Computed values

| Crystal | System | Functional | Nearest-neighbour distance from the molecule's Zr to inhibitor H [Å] | z(Zr, precursor) − z(top heavy atom, undisturbed layer) [Å] | net Bader charge on the adsorbed molecule [e] |
|---|---|---|---|---|---|
| bare W(110) | tetrakis(dimethylamido)zirconium adsorbed on a full inhibitor layer of acetylacetone (enol) (bound by Hacac → C5H7O2* + ½ H2; 2.7 per nm²), 1.48 nm² cell | r2SCAN+rVV10 | 3.18 | 3.6 | 0.02 |